{"compound": "Hf2Nb5", "space_group": "I4/mmm, No. 139", "method": "SevenNet-0 (machine-learned potential)", "min. optical phonon freq. at Γ (imag. as negative) [cm^-1]": 31.94}
{"compound": "Hg2Sn2Sr", "space_group": "P2_1/m, No. 11", "method": "PET-OMat-S (machine-learned potential)", "min. optical phonon freq. at Γ (imag. as negative) [cm^-1]": 10.60}